Calculated properties

With HSE, we obtain for a (001) film of RaCrS2 (about 9 Å thick (on the ordered crystal's own axes), with Te for the outermost S) a net magnetization of 1.00 μB/atom.
Calculations on zircon-type VTbO4 with HISS yield a net magnetization of 1.00 μB/atom.
Calculations on the (001) surface of FeNi2 [Cmcm] (8.7 Å film) with r²SCAN yield a net magnetization of 1.51 μB/atom.
Calculations on GdZnPO [R-3m] with PBEsol+SOC yield a net magnetization of 1.74 μB/atom.
With LDA, we obtain for PdCuBr6 [C2/m] a net magnetization of 0.00 μB/atom.
With PBEsol+U, we obtain for Rh2PrSi2 [I4/mmm, #139] a net magnetization of 0.42 μB/atom.
Calculations on the (010) surface of In2MnNiO6 [P21/c] (10.6 Å film) with r²SCAN yield a net magnetization of 0.50 μB/atom.
Calculations on the (010) surface of VHfO4 [P2/c, #13] (5.1 Å thick) with LDA+SOC yield a net magnetization of 0.17 μB/atom.
Calculations on the (11-20) surface of VMnCsCl6 [P312, #149] (9.5 Å thick) with r²SCAN yield a net magnetization of 0.78 μB/atom.
With HSE, we obtain for the (10-10) surface of GaMn3Hf2 [P6_3/mmc, #194] (8.5 Å thick) a net magnetization of 1.69 μB/atom.
Calculations on PtPd3Ni4 [I4/mmm] with optB86b-vdW+SOC yield a net magnetization of 0.51 μB/atom.
With GGA-PBEsol, we obtain for the (110) surface of Ga2Co3 [P4/mmm, #123] (7.9 Å thick) a net magnetization of 0.47 μB/atom.